Computed values

Ca₂Ir₃Rh (space group R3̄m) / PET-MAD-S 1.6 (machine-learned potential) / bulk modulus 157 GPa